DFT results

- rhombohedral LuInO3 in R3c, #161, lattice parameters set to LuBiO3 values: HSE06 bulk modulus 53 GPa